Simulation summary

the reaction WBr5* + H* → WBr4* + HBr* on Si-terminated tetragonal WSi2(112) by r²SCAN+rVV10//rev-vdW-DF2 (remark: the same calculation in rev-vdW-DF2 missed its lab check) => barrier height from the separately adsorbed reactants 2.26 eV
zinc-blende ZnSe in F-43m, cubic, ruthenium interstitial defect (Ru_{i}) by HSE06 hybrid DFT (remark: a lower state may be missing; this method missed its lab check) => q_max (stable charge states) 2 e, minimum stable charge q_min 0.00 e
C solute atom at the Σ3 (111) symmetric tilt grain boundary about [1-10] in fcc Cu, optimal segregation site, A = 0.66 nm² per solute atom by r2SCAN meta-GGA => shortest C–Cu interatomic distance involving the solute 1.91 angstrom, Bader partial charge of the C impurity atom -1.01 e, volume of the Voronoi polyhedron around the C solute 6.9 Å^3
rearranged OH-bearing amorphous SiO2 surface at an adsorbed HCl coverage of 2.8 nm⁻², surface area of 1.45 nm² per cell by HSE06//r²SCAN+rVV10 (remark: a rebuilt layer, which a real surface needn't reach; one patch of a glass that a learned potential made) => highest occupied state of the slab's upper half relative to the vacuum level -8.71 eV, LUMO level of the upper half of the slab relative to vacuum -2.04 eV
a-HfO2 (6.7 OH/nm²), reaction C4H12NOSi* + H2O → C4H13NOSi + OH* at a full inhibitor layer of bis(dimethylamino)dimethylsilane (bound by SiMe2(NMe2)2 + H* → SiC4H12N* + C2H7N; 1.7 per nm²), 1.19 nm² supercell, gas pressure 10 Pa by transition-state theory on ωB97M-V//r²SCAN+rVV10 (remark: r2SCAN+rVV10 missed its lab check on layers' densities and losses; one patch of a glass that a learned potential made) => Arrhenius activation energy referenced to the adsorbed state at 250 °C 0.49 eV, log10 of the forward rate constant from the adsorbed state (s⁻¹) at 250 °C 7.1, log10 of the backward rate constant (s⁻¹) at 250 °C 12.3, Arrhenius activation energy for desorption of the gaseous product at 250 °C 1.01 eV, log10 of the first-order rate constant for desorption of the gaseous product in s⁻¹ at 250 °C 9.5, decadic logarithm of the reaction probability per incident molecule at 250 °C -6.8
cristobalite-like GeSe2 in I-42d, N on Se's site by DD-RSH-CAM (remark: a lower state may be missing; this method missed its lab check) => acceptor ionization energy (0/1-) 0.90 eV, E_CBM - E(0/1-) 1.98 eV
Hf0.5Zr0.5O2/SiO2 on Si(001), Si dangling bond (backed by two Si and one O) (charge 0; spin moment 1 μB; 0.6 Å into the Si from the Si/SiO2 interface at the channel's upper face; nearest its centre are Si at 0.0 Å, O at 1.7 Å and Si at 2.3 Å) in a stack by PBEsol on HSE06 geometries (remark: atoms' shifts narrowly missed their lab check; one small model of the interface) => average initial-state Si 2p BE shift due to the defect for 3 atoms 3.6 Å from its center 0.03 eV, defect-induced Si 2p BE shift in the initial-state approximation (one atom, 3.7 Å from the defect center) -0.01 eV, defect-induced Si 2p BE shift in the initial-state approximation (one atom, 3.8 Å from the defect center) -0.02 eV, defect-induced O 1s BE shift in the initial-state approximation (one atom, 3.8 Å from the defect center) 0.00 eV, average initial-state Si 2p BE shift due to the defect for 2 atoms 3.9 Å from its center 0.01 eV, defect-induced O 1s BE shift in the initial-state approximation (one atom, 4.0 Å from the defect center) 0.00 eV
amorphous In-Zn oxide (In:Zn = 1:3), O atom (bonded to 1 In and 3 Zn; 3.40 Å from the defect) at an O vacancy holding one H (charge +1; as H on metal; the missing O was bonded to 2 In and 1 Zn; nearest metals Zn at 1.8 Å, In at 2.1 Å, Zn at 2.7 Å, In at 2.7 Å and Zn at 2.9 Å) by r2SCAN meta-GGA (remark: not checked against measurements; a learned potential made the glass; includes a lasting rearrangement of the glass; without the cell's charged background, about 0.2 eV higher per unit of positive charge; with the core hole its sign may differ) => O 1s binding energy shift in the initial-state approximation, relative to the O mean in the pristine film 0.17 eV, initial-state chemical shift of the O 1s XPS binding energy from the same atom's defect-free value 0.14 eV
tetragonal (P42/nmc) ZrO2 with Ga on 6.25% of the cation sites and compensating vacancies on 1.56% of the O sites, clamped to the polar phase's (111) plane at +3% biaxial strain, in its own lowest orientation, one quasi-random Zr30Ga2O63 cell by HSE06 on r²SCAN+rVV10 geometries (remark: not checked against measurements; the tetragonal cell is distorted, and is tetragonal only on average) => calculated energy band gap (counting any defect levels) 5.44 eV
H abstraction from adsorbed cyclo[CH2CH2CH2CH2CH2CH2] giving adsorbed cyclo[CH2CH2CH2CH2CH2CH] and adsorbed H on Si-terminated C54-TiSi2(111) by optB88-vdW//rev-vdW-DF2 (remark: the same calculation in rev-vdW-DF2 missed its lab check) => transition-state energy relative to the adsorbed reactant 1.55 eV, transition-state energy referenced to the vapor-phase reactant 1.01 eV
the gas-phase reaction As(NCO)3 → As(NCO)2 + NCO by a collision-limit estimate on CCSD(T)//PBE0-D3(BJ) (remark: not checked against measurements) => maximum possible log10 k∞ at 200 °C, k∞ in s⁻¹ -16.2, maximum possible log10 k∞ at 300 °C, k∞ in s⁻¹ -10.1, maximum possible log10 k∞ at 400 °C, k∞ in s⁻¹ -5.8
single gas-phase pair of neutral Co and Tl atoms, b = 0 trajectory on the lowest electronic state found, as a function of relative translational energy by scalar-relativistic CCSD(T) (remark: not checked against measurements; lacks spin-orbit coupling, which matters here; less sure, as one determinant describes the pair poorly) => minimum approach distance at an energy of 30 eV 1.420 angstrom
underdense amorphous InGaZnO4 of density 4.75 g/cm³, Ga atom (bonded to 5 O at 1.90 to 2.17 Å), defect-free, melt-quenched sample 5 by r²SCAN with semicore states (remark: such values missed their lab check; a learned potential made the glass) => NQCC C_Q for Ga-71 -17.2 MHz
wurtzite ZnO with Na on 8.33% of the cation sites and Y on 8.33% of the cation sites, stress-free, one quasi-random Zn40Na4Y4O48 cell, single domain by r2SCAN meta-GGA (remark: the same calculation in r2SCAN+rVV10 missed its lab check) => piezoelectric charge constant d33 22.8 pm/V, piezoelectric charge constant d31 -10.3 pm/V, piezoelectric charge constant d15 -14.7 pm/V, effective d33,f of a film clamped by its substrate, along c 9.81 pm/V
gas-phase dissociative electron attachment e⁻ + SnMe3(OSiMe3) → SnMe3⁻ + OSiMe3 by B2GP-PLYP-D3(BJ)//ωB97X-D3(BJ) (remark: not checked against measurements) => E_th (thermochemical, 0 K) 2.89 eV
a-InGaZnO (In:Ga:Zn = 4:1:1), O atom (bonded to 1 In, 1 Ga and 1 Zn; 3.00 Å from the defect) at interstitial H (charge +1; as a hydroxyl; nearest metals Ga at 2.4 Å, In at 2.7 Å, In at 2.7 Å, Ga at 2.9 Å and Ga at 3.1 Å) by r2SCAN meta-GGA (remark: such values missed their lab check; a learned potential made the glass) => ¹⁷O quadrupolar coupling constant C_Q 5.41 MHz, quadrupolar asymmetry 0.11
the reaction MoOCl4* → MoOCl3* + Cl* on Mo(110) precovered with 5.3 O per nm², 1.12 nm² cell by rev-vdW-DF2 (remark: this method missed its lab check on clean surfaces' barriers; the layer rearranges into a higher form than its reference, and a lower one may exist; an adsorbed state may be short-lived; it may split as it lands) => transition-state energy relative to the adsorbed reactant 0.02 eV
splitting of a free WH4 molecule into neutral WH3 and H fragments by B2GP-PLYP-D3(BJ)//ωB97X-D3(BJ) (remark: not checked against measurements) => bond dissociation energy D_0 2.89 eV
RuAl in Pm-3m, interstitial Al by PBEsol + transition-state theory with r²SCAN vibrations (remark: the same calculation in r2SCAN missed its lab check on diffusion in compounds; its lowest form is Al on Ru's site plus Ru interstitial; a lower path may exist; uses lower magnetic states in which it wasn't relaxed) => log10 D_d (D_d in cm²/s, diffusivity of the defect itself, T = 300 °C) -4.9
amorphous Ga-Zn oxide (Ga:Zn = 1:2), Zn atom (bonded to 4 O; to 5 O without the defect; 2.04 Å from the defect) at an O vacancy holding one H (charge -1; as H on metal; the missing O was bonded to 1 Ga and 3 Zn; nearest metals Zn at 1.5 Å, Zn at 1.6 Å, Zn at 1.8 Å, Zn at 2.0 Å and Zn at 3.3 Å) by LAK on r²SCAN geometries (remark: such values missed their lab check; a learned potential made the glass; metals trap two of the electrons, and in HSE06 such forms are almost never as stable as charge +1) => electric quadrupole interaction constant C_Q(⁶⁷Zn) 16.3 MHz
single gas-phase pair of neutral C and Ni atoms, lowest electronic state identified by scalar-relativistic r²SCAN => energy spacing of the two most stable electronic configurations identified at an interatomic distance of 0.5 Å 0.26 eV, energy spacing of the two most stable electronic configurations identified at an interatomic distance of 0.6 Å 0.42 eV, energy spacing of the two most stable electronic configurations identified at an interatomic distance of 0.7 Å 0.38 eV, energy spacing of the two most stable electronic configurations identified at an interatomic distance of 0.8 Å 0.36 eV, energy spacing of the two most stable electronic configurations identified at an interatomic distance of 0.9 Å 0.31 eV, energy spacing of the two most stable electronic configurations identified at an interatomic distance of 1 Å 0.21 eV
CH3CHC on Mo/N-terminated β-Mo2N(001) by rev-vdW-DF2 => minimum adsorbate–surface C–Mo distance 2.19 angstrom, r_max(C–C), adsorbate-internal bonds 1.51 angstrom, d(C–H) in the adsorbate 1.10 angstrom
clean (001) surface of silicon with 2×1 periodicity, neutral As atom on Si's site, A = 2.36 nm² per surface cell by rev-vdW-DF2//r²SCAN+rVV10 (remark: r2SCAN+rVV10 missed its lab check) => E_seg, 9th → 1st (outermost) layer (negative if favorable) -1.17 eV, layer-9-to-layer-2 segregation energy, negative values favour segregation -0.33 eV, segregation energy from the ninth to the third atomic layer (between the dimer rows), negative if favourable -0.10 eV, layer-9-to-layer-3 segregation energy, beneath-dimer-row position, negative values favour segregation -0.29 eV, E_seg, 9th → 4th layer, between dimer rows (negative if favorable) -0.13 eV, E_seg, 9th → 4th layer, under a dimer row (negative if favorable) -0.37 eV
a-InGaZnO (In:Ga:Zn = 2:2:1), Zn atom (bonded to 4 O at 1.89 to 2.15 Å), defect-free, melt-quenched sample 5 by r²SCAN with semicore states (remark: such values missed their lab check; a learned potential made the glass; the sign means little, as η is near 1) => electric quadrupole interaction constant C_Q(⁶⁷Zn) 21.1 MHz
electron-impact fragmentation of SiCl2Br gas into the cation SiCl2⁺ and the atomic anion Br⁻ by PBE0-D3(BJ)//ωB97X-D3(BJ) (remark: not checked against measurements) => E_th (thermochemical, 0 K) 8.53 eV
the gas-phase reaction SiH2I2 + H2O → SiH2I(OH) + HI by r²SCAN-D4//PBE0-D3(BJ) => ΔH(298 K) of reaction -19.2 kJ mol⁻¹
w-ZnO:Mg with Mg at 8.33% of cation sites, fully relaxed, single Zn44Mg4O48 SQS, single domain by DFT-LDA (remark: the same calculation in r2SCAN+rVV10 missed its lab check) => piezoelectric charge constant d33 12.2 pm/V, piezoelectric charge constant d31 -6.1 pm/V, piezoelectric charge constant d15 -13.6 pm/V, effective d33,f of a film clamped by its substrate, along c 5.79 pm/V
the reaction HCN* → CN* + H* on Si-terminated tetragonal MoSi2(112) by RPBE//rev-vdW-DF2 (remark: the surface itself rearranges) => transition-state energy relative to the adsorbed reactant 1.24 eV
gallium zinc oxide (amorphous, 5 Ga per 1 Zn), Ga atom (bonded to 5 O; to 4 O without the defect; 3.53 Å from the defect) at an O vacancy holding two H (charge 0; as two H on metals; the missing O was bonded to 3 Ga; nearest metals Ga at 1.6 Å, Ga at 2.0 Å, Ga at 2.1 Å, Ga at 3.5 Å and Ga at 3.5 Å) by HSE06 on r²SCAN geometries (remark: such values missed their lab check; a learned potential made the glass; the sign means little, as η is near 1) => NQCC C_Q for Ga-71 6.5 MHz
ferromagnetic Co(0001) slab with one Si-for-Co substitution 4.0 Å below the surface by rev-vdW-DF2 => Δz of Si from the topmost clean-surface atoms (positive outward) -3.97 angstrom, shift of Si from its lattice site 0.00 angstrom, shortest d(Si–Co) 2.45 angstrom, net charge on silicon (Bader partitioning) 0.20 e, change in the slab's magnetic moment -3.4 μB, greatest distance moved by a host atom 0.02 angstrom
hydrogen-terminated Si(001)-2×1 surface, reaction Si3H8(g) + H* → SiH3* + Si2H6(g) (exchange with a surface group; the molecule's Si atom gives one of its own H atoms to the leaving group, and takes the surface's) at a surface Si atom, A = 2.36 nm² per surface cell by transition-state theory on ωB97M-V//r²SCAN+rVV10 (remark: not checked against measurements) => log10 of the rate coefficient in s⁻¹ for crossing the barrier out of the adsorbed state at 800 °C 3.9, log10 of the rate coefficient in s⁻¹ for crossing the barrier out of the adsorbed state at 1000 °C 5.3
dissociative electron capture by gaseous CHCl3 to give CHCl2 + Cl⁻ by PBE0-D3(BJ)//ωB97X-D3(BJ) (remark: not checked against measurements) => E_th (thermochemical, 0 K) -0.46 eV